Calculated properties

Mg₃PdAl₃Ge₂ (magnesium palladium aluminum germanide) in P6̄2m was studied in PET-MAD-S 1.6 (machine-learned potential), where its average volume per atom equals 17.5 Å³/atom.

Cs₂RbMg₃H₉ (cesium rubidium magnesium hydride) in R3̄m (-2% [112̄0] uniaxial strain) was studied in SevenNet-0 (machine-learned potential), where its average volume per atom equals 16.3 Å³/atom.

CaZn₃SSe₃ in P3m1 was studied in r2SCAN meta-GGA, where its average volume per atom equals 24.5 Å³/atom.

Within r2SCAN+D3(BJ), intermetallic Mo₂RuCu in Cmmm is found to have an average volume per atom of 13.9 Å³/atom.